CoAlSi [F-43m] by PBEsol+DMFT -> max. long-lived d moment (PM state) 0.096 Bohr magnetons, largest instantaneous d-shell magnetic moment 1.289 Bohr magnetons